Calculated properties

Q: What does PBE give for the (11-20) surface plane of O3-LiCoO2 (7.1 Å film)?
A: The E_surf is 2.13 J/m^2.

Task: estimate the r2SCANh result for the (100) surface plane of HfSi4C5 (space group I-4) (10.6 Å film) (remark: doubtful: the step to a band edge, which was taken from another method's bands, may not hold here).
Answer: theoretical bandgap 0.46 eV

Task: estimate the HSE06 result for the (11-20) surface plane of 9R-ZnS (space group R3m) (3.8 Å film).
Answer: electron affinity (EA) 2.69 eV
As measured, ZnS (phase not stated) has an electron affinity of 3.82 eV (300 K).

Task: estimate the HSE06 result for Al2NP (space group P3m1).
Answer: theoretical E_g^dir 0.280 eV

Task: estimate the PBEsol result for the (010) surface plane of In4AlGaAs6 (indium aluminum gallium arsenide) (space group Cm) (12.6 Å film).
Answer: theoretical bandgap 0.71 eV

Q: What does PBE0@PBE give for ordered Al0.25Ga0.75As0.5P0.5 (space group Cmm2)?
A: The theoretical bandgap is 2.51 eV.

Q: What does LDA give for the point defect V_In^0 (site 1 of 3) in In5Al2N7 (indium aluminum nitride) (space group C2) (28-atom cell)?
A: The net μ_spin per cell is 3 μB and the highest spin moment of any atom is 0.732 μB.

Task: estimate the PET-MAD-S 1.6+D3(BJ) (machine-learned potential) result for YSc2F9 (yttrium scandium fluoride) (space group P-3m1).
Answer: bulk elastic modulus 90 GPa

Q: What does PBEsol give for a (001) thin film of Rb2CaH4 (rubidium calcium hydride) (about 15 Å thick)?
A: The E_vac − E_VBM is 4.03 eV.

Q: What does LDA give for Bi substituting for Se in NbSSe (space group P-6m2) (1 in 8)?
A: The mean density of states in a window of roughly ±0.4 eV centred on E_F is 0.630 states/eV per atom.

Q: What does LDA give for the (010) surface of CuAl3 (space group C2/m) (5.6 Å film)?
A: The theoretical bandgap is 0.00 eV.

Task: estimate the HSEsol result for ferroselite (FeSe2).
Answer: theoretical bandgap 1.58 eV
Experimentally, FeSe2 (Pnnm) has a band gap of 1.0 eV (orthorhombic).

Q: What does PBEsol give for the (010) surface plane of ordered LiTa0.5Nb0.5O3 (space group Amm2) (6.6 Å film)?
A: The electron affinity (EA) is 3.86 eV.

Task: estimate the PBEsol result for the point defect Co_Al in WAlN2 (tungsten aluminum nitride) (space group P3m1) (25% Co).
Answer: mean density of states in a window of roughly ±0.4 eV centred on E_F 0.485 states/eV per atom

Task: estimate the PBE+rVV10L result for a free-standing 2D crystal of mackinawite (FeS) (space group P4/nmm) (1 layer).
Answer: theoretical bandgap 0.00 eV
As measured, bulk FeS (phase not stated) has a band gap of 0.1 eV.

Task: estimate the PBE result for the Ru-Pt-Cu-Al compound RuPtCu2Al4 (space group Cmm2).
Answer: formation energy from the elements -0.62 eV atom⁻¹